| crystal | space group | system | theory | remark | result |
|---|---|---|---|---|---|
| low-cristobalite SiO2(101) with 4.9 single silanol groups per square nanometre | - | reaction O-MoOCl3* + H2O → O-MoOCl2(OH)* + HCl (co-reactant's ligand exchange; following O-H* + MoOCl4 → O-MoOCl3* + HCl; the grafted Mo is bonded to one O of the surface), A = 1.63 nm² per surface cell | rev-vdW-DF2//r2SCAN+rVV10 | not checked against measurements | adsorption energy before reaction (negative if bound) -0.84 eV; ΔE_rxn from the separated reactants to the separated products 0.19 eV; reaction energy from separated reactants to separated products, best site found -0.11 eV; reaction energy from separated reactants to adsorbed products, before desorption -0.33 eV; energy cost of desorbing the gaseous product from the surface 0.52 eV |
| a-InGaZnO4 (cooling rate 3 K/ps) | - | Zn atom (bonded to 4 O at 1.94 to 1.97 Å), non-defective cell, melt-quench realization 2 | LAK on r2SCAN geometries | such values missed their lab check; a learned potential made the glass | ⁶⁷Zn quadrupole coupling C_Q (eQV_zz/h) -13.1 MHz |
| Mo(110), with half a layer of O in threefold hollows (2×1) | - | C atom (in C2H8NSi; bonded to 3 H and N; one of 2 alike) of reacted SiH3(NMe2) (split into C2H8NSi (on Mo and O) and H (on Mo)), coverage 0.89 per nm² | PBEsol ΔSCF on r2SCAN+rVV10 geometries | not checked against measurements; other products may be lower | core-level C 1s binding-energy shift (relative to C bonded to 3 H and N in gaseous SiH3(NMe2), after adding the adsorbate-free surface's work function) -0.68 eV |
| Ru(0001) slab with an ordered (2×2) overlayer of O adatoms in threefold hcp positions (¼ monolayer) | - | In atom (in CH3In; bonded to C, and to 3 Ru of the surface) of reacted InMe3 (split into CH3In (on Ru) and 2 × CH3 (on Ru)), adsorbed at a surface density of 0.99 × 10¹⁴ per cm² | r2SCAN ΔSCF on r2SCAN+rVV10 geometries | its lab check passed, but had no case like this; its calibration, in a metal, may not carry over; other products may be lower | In 3d5/2 binding energy (referenced to the Fermi level, calibrated to one measured line) 444.01 eV |
| CF2 adsorbed on bare monoclinic HfO2(-111) | - | coverage 0.76 per nm², intact | HSE06-D3//r2SCAN+rVV10 | not checked against measurements; at best metastable, as a reacted form is lower in r2SCAN+rVV10 | E_ads (negative for stable adsorption) -2.03 eV |
| the aqueous cleavage of the Zr-O bond of Zr(OH)3-OZr(OH)3 (a cluster model of ZrO2) by NH3 | - | 3 further explicit waters, etchant at 1 mol/L, a path on which the metal first binds the new group | LC-ωPBE-D3(BJ)/SMD//B3LYP-D4 | this method missed its lab check; the metal has fewer neighbors than in many solids, so may react far more easily than its film; the metal may hold too few waters; ωB97M-V's barriers on metals are below measured ones; forms with a further bridge, which can be much lower, were left out | free energy of activation ΔG_act (25 °C, max. rise from reactants or any prior minimum) 65.7 kJ/mol; log10 k (Eyring, per bond, k in s⁻¹, 25 °C, 1 M etchant) 1.3 |
| gas-phase dissociative electron attachment e⁻ + SiPhF2 → SiF2⁻ + Ph | - | - | B2GP-PLYP-D3(BJ)//ωB97X-D3(BJ) | not checked against measurements | thermochemical threshold at 0 K 2.01 eV |
| Si | Fd-3m | Tl on Si's site at the coherent twin boundary on (111), charge -1 | r2SCAN (VASP) | - | Q_Bader(Tl), site nearest the fault plane -0.3 e; minimum Tl–Si separation for the site nearest the fault plane 2.529 Å; off-center displacement of Tl at the site closest to the fault plane 0.01 Å; Q_Bader(Tl), far from the fault -0.3 e; smallest thallium–silicon separation well away from the fault 2.525 Å; Tl off-site displacement (far from the fault plane) 0.00 Å |